Relaxed structures from a DFT study of N on P's site at the In core of the 90° Shockley partial in InP (F-43m)

They can include metastable forms and reference structures, such as a clean host or a free molecule. Learned potentials proposed many of the starting structures, and made any amorphous part.

The defect in the dipole's cell (In288NP287, charge +3, net moment 1 μB), relaxed in r2SCAN:
576
Lattice="20.4103 -20.5032 0.021 22.9027 20.5032 -0.0398 0 0 16.707" pbc="T T T"
P 11.411 -10.667 0.014
P 25.872 -10.654 0.003
In 28.274 -9.814 0.001
P 21.134 -7.269 0.005
P 28.301 -7.263 0.007
In 16.326 -6.406 0.004
In 23.542 -6.4 0.004
In 30.7 -6.421 0.026
P 30.781 -3.857 0.011
P 37.697 -3.924 -0.003
P 16.464 -3.846 0.003
P 23.685 -3.838 -0.001
In 3.942 -3.001 0.004
In 18.916 -2.994 0.006
In 26.093 -2.958 -0.007
P 19.315 -0.453 0.023
In 21.734 0.441 -0.007
P 36.886 2.936 -0.011
P 22.056 2.987 -0.002
P 14.989 3.09 -0.011
In 17.371 3.904 0
In 24.479 3.866 -0.009
P 17.431 6.442 0.008
P 24.591 6.42 -0.005
P 31.878 6.359 0.034
In 34.302 7.247 -0.012
In 19.828 7.286 -0.003
In 27.013 7.265 -0.003
P 12.642 9.8 -0.011
P 19.836 9.834 0.004
P 27.047 9.828 -0.01
In 15.038 10.639 0.035
In 22.234 10.693 -0.012
In 29.465 10.68 -0.001
P 22.181 13.25 -0.019
P 29.429 13.249 -0.025
In 17.392 14.032 -0.004
In 24.585 14.095 -0.029
In 31.863 3.778 0.109
P 15.004 13.184 0.09
In 14.512 0.586 0.201
In 33.186 -3.079 0.289
P 33.941 -0.609 0.899
In 11.968 0.651 1.39
P 36.016 -0.626 1.738
In 12.652 -6.295 2.04
P 12.713 -3.694 1.953
P 7.125 -0.475 2.006
P 30.042 -0.494 2.005
In 25.373 0.447 1.995
In 40.893 0.445 2.023
P 11.431 3.081 1.971
In 6.745 3.871 1.965
In 13.796 3.986 2.031
In 9.061 7.282 2.031
In 23.229 17.514 2.045
P 22.913 20.068 2.014
P 17.642 -17.512 2.081
In 20.05 -16.654 2.081
P 19.918 -14.101 2.087
P 27.089 -14.09 2.061
In 15.028 -13.273 2.093
In 22.321 -13.254 2.076
P 15.032 -10.691 2.091
P 22.287 -10.696 2.085
P 29.448 -10.686 2.084
In 31.853 -9.885 2.089
In 10.204 -9.764 2.1
In 17.46 -9.834 2.094
In 24.679 -9.819 2.091
P 31.841 -7.353 2.095
P 17.512 -7.264 2.101
P 24.717 -7.267 2.09
P 10.212 -7.164 2.069
In 19.941 -6.415 2.095
In 27.116 -6.418 2.088
P 5.198 -3.857 2.097
P 20.089 -3.852 2.101
P 27.221 -3.861 2.078
In 36.516 -3.139 2.101
In 7.624 -3.02 2.102
In 15.25 -2.955 2.068
In 22.517 -2.973 2.085
In 29.618 -3.035 2.095
P 22.924 -0.431 2.065
In 4.67 0.415 2.067
In 18.207 0.432 2.13
P 4.39 2.962 2.063
P 18.48 2.98 2.092
P 25.696 2.993 2.066
In 35.546 3.718 2.075
In 28.156 3.824 2.073
In 20.886 3.854 2.089
P 35.505 6.317 2.064
P 20.99 6.408 2.088
P 28.235 6.392 2.08
P 13.838 6.503 2.082
In 30.671 7.234 2.127
In 16.25 7.286 2.093
In 23.396 7.275 2.085
P 16.245 9.823 2.117
P 23.425 9.833 2.081
P 30.698 9.82 2.087
In 18.639 10.674 2.093
In 25.836 10.681 2.079
P 18.589 13.224 2.093
P 25.795 13.242 2.067
In 20.976 14.092 2.073
In 28.207 14.087 2.071
P 20.845 16.648 2.055
In 34.223 -6.53 2.224
P 15.803 -0.447 2.156
P 33.032 2.885 2.247
P 34.166 -3.994 2.411
In 32.349 0.417 2.645
P 12.019 -0.357 3.899
P 39.594 -0.432 4.04
In 28.821 0.429 4.04
In 37.103 0.431 3.984
P 13.853 -7.191 4.147
In 11.569 -2.907 4.109
P 26.431 -0.439 4.134
In 7.859 0.651 4.097
P 14.884 2.994 4.123
P 36.857 2.973 4.144
P 7.92 3.133 4.125
In 39.298 3.836 4.121
In 10.328 3.941 4.065
P 10.256 6.469 4.13
P 24.441 16.643 4.137
In 19.643 17.529 4.13
P 21.242 -17.524 4.176
In 23.629 -16.654 4.173
P 16.278 -14.107 4.175
P 23.51 -14.109 4.175
In 18.697 -13.252 4.173
In 25.898 -13.254 4.16
P 11.41 -10.677 4.183
P 18.675 -10.692 4.177
P 25.857 -10.706 4.172
In 28.247 -9.864 4.171
In 13.826 -9.783 4.168
In 21.089 -9.84 4.173
P 21.136 -7.28 4.177
P 28.246 -7.327 4.177
In 30.658 -6.584 4.19
In 16.306 -6.384 4.184
In 23.541 -6.407 4.177
In 9.013 -6.301 4.178
P 30.637 -4.063 4.167
P 23.678 -3.851 4.172
P 37.708 -3.897 4.203
P 16.417 -3.813 4.192
P 9.036 -3.685 4.167
In 3.94 -3.017 4.177
In 18.891 -2.984 4.183
In 26.085 -2.986 4.165
P 3.585 -0.463 4.184
P 19.32 -0.445 4.232
In 1.159 0.432 4.155
In 14.565 0.443 4.175
In 21.766 0.436 4.178
P 29.349 2.948 4.183
P 22.064 2.984 4.171
In 17.3 3.844 4.165
In 24.491 3.854 4.158
P 17.395 6.397 4.183
P 24.602 6.415 4.166
P 31.873 6.35 4.239
In 34.304 7.233 4.157
In 12.649 7.315 4.164
In 19.799 7.255 4.174
In 27.024 7.27 4.166
P 12.636 9.844 4.177
P 19.822 9.809 4.178
P 27.067 9.839 4.163
In 15.05 10.629 4.212
In 22.22 10.677 4.17
In 29.49 10.705 4.172
P 22.172 13.234 4.162
P 29.493 13.29 4.152
In 17.396 14.052 4.187
In 24.573 14.085 4.154
In 31.847 3.77 4.33
P 15.026 13.164 4.266
In 32.923 -3.118 4.489
P 32.249 -0.629 5.127
P 30.169 -0.628 5.95
P 36.14 -0.494 6.133
In 40.831 0.435 6.14
In 11.386 0.68 6.068
In 29.58 -3.122 6.242
In 7.644 -2.995 6.236
In 25.337 0.458 6.249
P 4.413 2.976 6.24
P 11.429 3.159 6.225
In 13.857 3.95 6.219
In 28.119 3.85 6.245
P 13.835 6.474 6.25
In 9.069 7.3 6.226
P 25.807 13.245 6.24
In 20.973 14.097 6.247
In 28.222 14.092 6.236
P 20.839 16.655 6.222
In 23.226 17.516 6.221
P 22.869 20.067 6.185
P 17.611 -17.517 6.256
In 20.024 -16.66 6.259
P 19.905 -14.105 6.266
P 27.095 -14.061 6.265
In 15.071 -13.229 6.265
In 22.308 -13.249 6.265
P 15.047 -10.659 6.255
P 22.278 -10.695 6.267
P 29.453 -10.668 6.262
In 31.855 -9.856 6.293
In 10.209 -9.79 6.279
In 17.475 -9.825 6.264
In 24.676 -9.836 6.26
P 17.522 -7.261 6.26
P 24.706 -7.282 6.266
P 31.845 -7.322 6.302
P 10.221 -7.195 6.274
In 19.95 -6.417 6.265
In 27.106 -6.447 6.268
In 12.661 -6.338 6.258
P 20.093 -3.858 6.261
P 27.186 -3.895 6.265
P 5.223 -3.843 6.256
P 12.726 -3.736 6.256
In 22.52 -2.982 6.261
In 36.51 -3.042 6.274
In 15.232 -2.949 6.3
P 7.232 -0.425 6.283
P 22.919 -0.44 6.267
In 4.739 0.432 6.265
In 18.089 0.438 6.291
P 18.453 2.978 6.26
P 25.674 3.001 6.256
In 20.877 3.846 6.253
In 35.642 3.846 6.276
In 6.758 3.91 6.273
P 20.987 6.403 6.261
P 28.223 6.41 6.262
P 35.553 6.408 6.251
In 16.245 7.28 6.273
In 23.397 7.268 6.253
In 30.656 7.254 6.305
P 16.242 9.817 6.301
P 23.429 9.829 6.255
P 30.693 9.829 6.267
In 18.64 10.662 6.267
In 25.842 10.68 6.25
P 18.594 13.209 6.266
In 34.238 -6.516 6.37
P 15.576 -0.386 6.371
P 33.221 2.942 6.429
P 34.192 -3.974 6.485
In 33.853 0.467 6.815
P 10.7 -0.474 8.194
In 29.117 0.437 8.193
In 37.377 0.407 8.17
P 21.239 -17.525 8.341
P 23.518 -14.103 8.349
In 25.895 -13.205 8.35
P 13.881 -7.235 8.333
In 11.317 -3.022 8.292
In 26.094 -2.96 8.345
P 19.302 -0.453 8.343
P 26.623 -0.431 8.263
P 39.773 -0.447 8.281
In 1.161 0.43 8.32
In 21.73 0.44 8.332
P 36.886 2.939 8.343
P 7.948 3.031 8.347
P 22.05 2.986 8.344
P 29.383 2.978 8.311
In 24.477 3.865 8.341
In 39.302 3.85 8.322
In 10.28 3.986 8.344
P 24.588 6.419 8.348
P 10.259 6.502 8.323
In 34.301 7.249 8.347
In 12.665 7.296 8.347
P 12.651 9.824 8.349
P 27.049 9.826 8.345
In 22.235 10.694 8.344
P 29.443 13.244 8.334
P 22.185 13.253 8.336
In 24.589 14.101 8.328
P 24.467 16.661 8.307
In 19.644 17.499 8.318
In 23.626 -16.655 8.351
P 16.282 -14.094 8.359
In 18.702 -13.243 8.359
P 11.407 -10.665 8.382
P 18.673 -10.681 8.358
P 25.877 -10.66 8.35
In 13.836 -9.813 8.352
In 21.089 -9.833 8.359
In 28.275 -9.811 8.351
P 21.134 -7.271 8.359
P 28.302 -7.261 8.358
In 8.953 -6.388 8.37
In 16.325 -6.411 8.353
In 23.543 -6.403 8.354
In 30.701 -6.421 8.38
P 30.781 -3.857 8.365
P 37.698 -3.919 8.351
P 8.87 -3.813 8.363
P 16.464 -3.845 8.351
P 23.686 -3.841 8.352
In 3.974 -3 8.352
In 18.92 -2.998 8.354
P 3.619 -0.448 8.36
P 14.952 3.147 8.361
In 17.378 3.908 8.359
P 17.425 6.446 8.364
P 31.877 6.358 8.391
In 19.828 7.286 8.353
In 27.013 7.262 8.352
P 19.836 9.835 8.359
In 15.049 10.652 8.392
In 29.469 10.674 8.357
P 15.009 13.194 8.445
In 17.397 14.038 8.351
In 8.279 0.505 8.457
In 14.671 0.643 8.537
In 31.864 3.777 8.464
In 33.186 -3.079 8.643
P 33.939 -0.608 9.253
P 36.014 -0.624 10.092
In 11.961 0.662 10.079
P 12.739 -3.755 10.333
In 25.366 0.447 10.346
P 17.646 -17.509 10.437
In 20.056 -16.654 10.442
P 19.921 -14.101 10.442
P 27.084 -14.063 10.429
In 15.029 -13.273 10.449
In 22.325 -13.255 10.448
P 15.033 -10.691 10.447
P 22.288 -10.696 10.443
P 29.446 -10.661 10.441
In 17.46 -9.833 10.448
In 24.68 -9.818 10.438
P 24.717 -7.265 10.44
In 19.941 -6.414 10.448
In 27.116 -6.417 10.44
In 12.662 -6.345 10.404
P 27.22 -3.86 10.432
P 5.232 -3.828 10.447
In 15.255 -2.978 10.425
In 22.516 -2.973 10.436
In 29.617 -3.035 10.448
P 30.041 -0.494 10.361
P 22.914 -0.429 10.411
In 4.814 0.429 10.448
In 40.903 0.449 10.386
P 4.394 2.965 10.41
P 18.485 2.987 10.447
P 25.694 2.993 10.417
P 11.43 3.108 10.413
In 35.546 3.718 10.43
In 28.154 3.825 10.426
In 6.738 3.9 10.434
In 20.895 3.86 10.439
P 35.506 6.317 10.42
P 20.995 6.413 10.443
P 28.234 6.393 10.435
In 9.049 7.312 10.41
In 23.401 7.282 10.438
P 23.432 9.841 10.435
P 30.697 9.823 10.45
In 25.844 10.694 10.432
P 18.592 13.227 10.448
P 25.812 13.257 10.42
In 20.98 14.095 10.428
In 28.225 14.114 10.423
P 20.85 16.652 10.405
In 23.235 17.519 10.392
P 22.927 20.073 10.392
In 31.857 -9.878 10.453
In 10.201 -9.761 10.476
P 17.511 -7.261 10.454
P 31.843 -7.346 10.452
P 10.209 -7.159 10.479
P 20.087 -3.849 10.453
In 36.516 -3.136 10.455
In 7.643 -2.923 10.479
P 15.811 -0.456 10.511
In 18.232 0.44 10.456
In 13.803 3.999 10.463
P 13.843 6.512 10.453
In 30.67 7.236 10.484
In 16.257 7.29 10.46
P 16.248 9.827 10.474
In 18.643 10.677 10.45
In 34.225 -6.526 10.58
P 7.275 -0.378 10.624
P 33.032 2.885 10.602
P 34.166 -3.99 10.766
In 32.348 0.417 11
P 12.324 -0.45 12.327
In 37.102 0.431 12.337
P 39.592 -0.434 12.391
In 28.816 0.429 12.393
P 21.252 -17.526 12.532
P 16.28 -14.105 12.53
P 23.516 -14.133 12.535
In 18.699 -13.251 12.528
In 25.886 -13.229 12.521
P 11.414 -10.679 12.547
P 18.676 -10.689 12.53
P 25.85 -10.686 12.527
In 28.242 -9.852 12.53
In 13.831 -9.786 12.531
In 21.091 -9.838 12.53
P 21.135 -7.277 12.531
P 28.245 -7.317 12.533
P 13.858 -7.197 12.52
In 30.657 -6.58 12.545
In 16.307 -6.381 12.54
In 23.541 -6.406 12.529
P 30.637 -4.06 12.522
P 23.676 -3.848 12.525
In 3.932 -2.991 12.51
In 18.892 -2.979 12.537
In 26.084 -2.985 12.519
In 11.58 -2.925 12.468
P 3.658 -0.442 12.537
P 26.424 -0.438 12.486
In 1.219 0.436 12.519
In 21.758 0.439 12.525
P 29.347 2.948 12.536
P 7.847 3.024 12.522
P 14.928 2.995 12.506
P 22.07 2.987 12.521
P 36.86 2.973 12.497
In 39.301 3.838 12.476
In 10.208 3.937 12.527
In 17.326 3.855 12.537
In 24.495 3.859 12.509
P 17.408 6.405 12.544
P 24.608 6.422 12.519
P 10.242 6.471 12.485
In 34.304 7.231 12.514
In 12.636 7.302 12.541
In 19.809 7.263 12.533
In 27.029 7.283 12.52
P 12.635 9.835 12.536
P 19.829 9.815 12.533
P 27.076 9.855 12.517
In 22.227 10.684 12.525
In 29.496 10.734 12.529
P 22.181 13.241 12.515
P 29.504 13.325 12.51
In 17.395 14.05 12.541
In 24.582 14.094 12.507
P 24.442 16.651 12.483
In 19.645 17.529 12.481
In 23.655 -16.692 12.553
In 9.001 -6.198 12.571
P 37.709 -3.898 12.555
P 16.419 -3.808 12.554
P 9.005 -3.554 12.592
P 19.306 -0.437 12.581
In 14.708 0.445 12.625
P 31.874 6.35 12.594
In 15.047 10.625 12.57
P 15.026 13.161 12.62
In 31.846 3.77 12.685
In 32.923 -3.116 12.845
In 8.22 0.472 12.944
P 32.246 -0.628 13.482
In 10.794 0.586 14.06
P 30.166 -0.626 14.303
P 36.137 -0.496 14.484
In 40.834 0.436 14.485
P 11.428 3.021 14.542
P 22.871 20.064 14.516
P 17.614 -17.517 14.608
In 20.029 -16.662 14.61
P 19.908 -14.107 14.619
P 27.08 -14.029 14.622
In 22.315 -13.258 14.617
In 15.072 -13.228 14.621
P 15.051 -10.658 14.616
P 22.278 -10.7 14.621
P 29.45 -10.66 14.618
In 31.852 -9.855 14.648
In 10.207 -9.769 14.63
In 17.477 -9.821 14.618
In 24.671 -9.828 14.619
P 17.523 -7.257 14.616
P 24.703 -7.276 14.622
P 10.219 -7.172 14.626
In 19.949 -6.411 14.619
In 27.104 -6.444 14.626
In 12.66 -6.315 14.625
P 20.092 -3.85 14.617
P 27.184 -3.892 14.62
P 5.215 -3.766 14.604
P 12.719 -3.722 14.635
In 29.579 -3.12 14.596
In 22.519 -2.978 14.616
In 36.511 -3.043 14.627
In 7.521 -2.615 14.609
P 22.908 -0.434 14.62
In 4.96 0.306 14.611
In 25.329 0.46 14.601
P 4.436 2.884 14.599
P 18.482 2.979 14.621
P 25.673 3.003 14.609
In 35.643 3.843 14.628
In 6.726 3.948 14.583
In 13.81 3.881 14.6
In 20.894 3.851 14.61
In 28.118 3.854 14.597
P 13.827 6.424 14.604
P 21 6.409 14.616
P 28.224 6.414 14.614
P 35.556 6.404 14.603
In 9.06 7.308 14.579
In 16.227 7.261 14.632
In 23.408 7.28 14.607
P 23.443 9.843 14.609
P 30.695 9.838 14.619
In 18.633 10.655 14.621
In 25.855 10.706 14.604
P 18.592 13.204 14.619
P 25.83 13.276 14.592
In 20.972 14.094 14.598
In 28.244 14.157 14.588
P 20.837 16.653 14.573
In 23.224 17.515 14.57
P 31.845 -7.322 14.656
In 34.238 -6.516 14.723
In 15.228 -2.934 14.662
N 7.03 -0.423 14.655
In 18.114 0.438 14.679
In 30.657 7.261 14.657
P 16.237 9.803 14.655
P 34.193 -3.975 14.839
P 15.65 -0.395 14.805
P 33.221 2.942 14.782
In 33.851 0.467 15.17
P 10.475 -0.471 16.39
In 8.048 0.347 16.451
In 29.115 0.438 16.545
In 37.376 0.405 16.519
P 8.796 -3.764 16.64
In 11.237 -2.931 16.618
P 39.771 -0.451 16.624
P 26.62 -0.429 16.614
In 1.155 0.429 16.645
P 7.903 2.93 16.608
In 10.243 3.902 16.6
P 21.241 -17.526 16.695
In 23.642 -16.688 16.672
P 16.283 -14.096 16.712
P 23.52 -14.126 16.698
In 18.701 -13.243 16.709
In 25.885 -13.197 16.704
P 18.674 -10.681 16.711
In 13.835 -9.802 16.709
In 21.088 -9.83 16.709
P 13.88 -7.222 16.694
In 8.92 -6.34 16.689
P 3.603 -0.456 16.654
P 29.382 2.979 16.664
In 39.301 3.849 16.673
P 10.24 6.44 16.652
In 12.641 7.265 16.683
P 24.445 16.652 16.663
In 19.644 17.495 16.67
